When a neutral Mg vacancy (site 3 of 3) in SrMg6Ga2 (P4/mmm) (36-atom cell, from the pure elements) is calculated with rev-vdW-DF2 (remark: doubtful: it includes the strain energy of another functional's geometry), the formation energy is 1.15 eV.